First-principles data

According to DFT-PBEsol, the band of the wag of GeH2 bonded to two Ge (mixed with the bend of SiH bonded to Ge and two Si; one mode per cell) at the reacting site after the step Ge2H6(g) → Ge2H5* + H* (at the two atoms of one dimer (bare Si and bare Ge)) on (2×1) Si(001) with H termination everywhere else (A_cell = 2.4 nm²) (remark: the product may have lower forms) has a harmonic frequency of 575 cm-1.
At the DFT-r2SCAN level, a Ga atom (bonded to 4 O; 3.93 Å from the defect) at interstitial H (charge -1; as a hydroxyl; nearest metals Ga at 2.4 Å, Ga at 2.5 Å, Ga at 2.5 Å, Ga at 2.7 Å and Ga at 2.9 Å) in a-Ga-Zn-O (cation ratio Ga:Zn = 5:1) (remark: not checked against measurements; a learned potential made the glass; metals trap two of the electrons; includes a lasting rearrangement of the glass; without the cell's charged background, about 0.2 eV higher per unit of positive charge; with the core hole its sign may differ) shows an initial-state Ga 1s binding energy relative to the average for gallium in the defect-free film of -0.27 eV and a Ga 1s BE shift (initial state only, same atom, defective minus pristine) of -0.09 eV.
At the DFT-r2SCAN level, the selenium-vacancy pair (Se_As–V_As) in zinc-blende gallium(III) arsenide (No. 216) (spin-polarized, total moment 0 μB at charge state +2 and 1 μB at charge state +1) (remark: one charge is never the lowest (negative U); the pair isn't bound at some charges; this method missed its lab check) shows a (2+/+) thermodynamic transition level above the valence band edge of 0.32 eV and a (2+/+) thermodynamic transition level below the conduction band edge of 0.64 eV.
According to HSE06 ΔSCF on r²SCAN+rVV10 geometries, a C atom (in C9H16HfN2; bonded to 3 H and N; one of 3 alike) of the adsorbed product of the step O-Hf(C5H5)(NMe2)2* + O → O-Hf(C5H5)(NMe2)(NMeCH2)* + OH (earlier: HfCp(NMe2)3 binds at O-H and loses NMe2 as HNMe2) on (-111)-oriented monoclinic HfO2 after surface hydroxylation (2.3 × 10¹⁴ terminal and 2.3 × 10¹⁴ bridging OH groups/cm²) (coverage 0.76 × 10¹⁴ cm⁻²) (remark: not checked against measurements; the product may have lower forms) has a C 1s BE shift with respect to C attached to 3 H and one N in the free CpHf(NMe2)3 molecule of -0.43 eV.
According to DFT-r2SCAN, an O vacancy holding one H (charge +1) in a-In–Ga–Zn–O with cation ratio In:Ga:Zn = 1:1:4 (remark: not checked against measurements; a learned potential made the glass; with the core hole its sign may differ; some sites include a lasting rearrangement of the glass) has a 1σ scatter of initial-state O 1s core-level binding-energy shifts over 18 sites, each averaged over the O within 4 Å of the defect, with respect to the same atoms in the defect-free structure of 0.13 eV.
At the r²SCAN+rVV10 level, bare GaN(10-10) following chlorine adsorption, 2.0 × 10¹⁴ cm⁻² Cl added (A = 0.99 nm² per surface cell) shows a Bader charge state (average net charge) of newly added Cl attached to 1 Ga of -0.61 e and a mean Cl-Ga bond length for added Cl bonded to 1 Ga of 2.157 angstrom.
At the RPBE on r²SCAN+rVV10 geometries level, a ferroelectric Pca2_1 Hf0.5Zr0.5O2(001) film sandwiched between Ti-terminated TiN(111) electrodes under short-circuit conditions (8 cation planes thick, ordered alloy, rock-salt TiN strained to fit the film, abrupt single-domain model, polarization counted from cubic fluorite, with Mo in place of the metal of the electrode's first plane at its top interface, at the bottom electrode) (remark: the same calculation in r2SCAN+rVV10 missed its lab check; includes any change in the interface's bonding) shows a switching-induced shift of the electron injection barrier (P away from minus toward the electrode) of 0.53 eV.
At the DFT-r2SCAN level, a Zn atom (bonded to 4 O; 3.19 Å from the defect) at interstitial H (charge -1; as H on metal; nearest metals Ga at 1.7 Å, In at 1.9 Å, In at 2.3 Å, Zn at 3.2 Å and Ga at 3.5 Å) in amorphous In-Ga-Zn oxide (In:Ga:Zn = 3:1:2) (remark: such values missed their lab check; a learned potential made the glass; usually not the lowest form at this charge) shows a nuclear quadrupole coupling constant C_Q of ⁶⁷Zn of 16.8 MHz and a ηQ of 0.38.
At the DD-PBE0 on HSE06 geometries level, the carbon-hafnium pair (C_Si–Hf_Si) in beta-silicon nitride (charge -1, spin 1/2, about Cs symmetry, nucleus: C with 3 N at 1.38 to 1.46 Å, part of the defect and with the most spin) shows an isotropic HFCC for ¹³C of 140 MHz, a dipolar ¹³C hyperfine coupling constant T (A∥ = a_iso + 2T) of 74.4 MHz and a net spin within the atom's Voronoi cell of 0.627 electrons.
According to PBEsol on HSE06 geometries, Ga on Al's site next to Zn on Al's site in α-Al2O3 (R-3c) (charge 0, spin 1/2, about C1 symmetry, nucleus: O with 3 Al at 1.84 to 1.92 Å and 1 Zn at 2.16 Å, 2.66 Å from the atom with the most spin) (remark: HSE06, which gave the structure, may spread the hole too far) has an isotropic part of the ¹⁷O hyperfine tensor of -3.30 MHz, an anisotropic ¹⁷O hyperfine coupling constant b (A∥ = a + 2b) of -7.15 MHz, an oxygen-17 quadrupole coupling constant (QCC) of 2.41 MHz and a net spin within the atom's Voronoi cell of 0.045 electrons.
According to transition-state theory with Eckart tunneling on ωB97M-V//ωB97X-D3(BJ), the gas-phase abstraction Rh(MeCp)(chd) + F → Rh(cyclo[C(CH2)CHCHCHCH])(chd) + HF (chd: 1,3-cyclohexadiene) (remark: not checked against measurements; in ωB97M-V at 300 °C it's limited by collisions, so only an upper bound; overstated, as the saddle lies below the reactants) has a log₁₀ of the rate coefficient in cm³ molecule⁻¹ s⁻¹ at 100 °C in the high-pressure limit of -9.3, a log₁₀ of the rate coefficient in cm³ molecule⁻¹ s⁻¹ at 200 °C in the high-pressure limit of -9.2, a log₁₀ of the rate coefficient in cm³ molecule⁻¹ s⁻¹ at 300 °C in the high-pressure limit of -9.2 and a log₁₀ of the rate coefficient in cm³ molecule⁻¹ s⁻¹ at 400 °C in the high-pressure limit of -9.2.
At the r²SCAN+rVV10 level, the etch step (*Ge)(*GeH)Ge(OH)2 + HF(g) → (*Ge)GeF(OH)2 + *GeH2 (HF breaking the Ge-Ge chain bond; once the site has reacted with 1 H2O) on slab of Ge(110) whose top-layer atoms are each capped with one H (1.36 nm² slab model) (remark: its k-points omit Γ, so the gap may be too wide) shows a slab HOMO energy vs. vacuum before the reaction step of -5.01 eV and a vacuum-aligned LUMO level of the starting slab of -2.98 eV.
According to DFT-PBEsol, a supported Nb_6 cluster on bare θ-TaN(0001), Ta-terminated (energetically best arrangement flat on the substrate) has a d_min(Nb-Nb) in the cluster of 2.38 angstrom, a shortest distance to a surface Ta atom of 2.57 angstrom, a net atomic charge summed over the cluster, Bader method of -0.33 e, a Σm_Hirshfeld over the cluster atoms (spin only) of 0.0 Bohr magnetons and an adhesion energy relative to the free cluster frozen in its supported geometry (positive = bound) of 21.55 eV.
At the DFT-HSE06 level, the tetragonal polymorph of ZrO2 (P42/nmc) with 6.25% of its cation sites taken by Sr and 12.5% by Ta (zero stress, one Zr26Ta4Sr2O64 special quasirandom structure (SQS)) (remark: not checked against measurements; the tetragonal cell is distorted, and is tetragonal only on average) shows a shortest pseudocubic lattice parameter of 5.098 angstrom, a length of the middle pseudocubic axis of 5.123 angstrom and a largest of the three pseudocubic cell lengths of 5.339 angstrom.
According to LAK on r²SCAN geometries, an O atom (bonded to 3 Ga; 2.01 Å from the defect) at interstitial H (charge +1; as a hydroxyl; nearest metals Ga at 2.3 Å, Ga at 2.6 Å, In at 2.7 Å, Zn at 3.0 Å and Ga at 3.2 Å) in a-In–Ga–Zn–O with cation ratio In:Ga:Zn = 1:4:1 (remark: such values missed their lab check; a learned potential made the glass) has a nuclear quadrupole coupling constant C_Q of ¹⁷O of 4.43 MHz.
At the DFT-HSE06 level, monoclinic (P21/c) ZrO2 with Ca on 3.12% of the cation sites and W on 3.12% of the cation sites (stress-free, one quasi-random Zr30CaWO64 cell) (remark: not checked against measurements) shows a calculated electronic band gap (counting any defect levels) of 3.90 eV.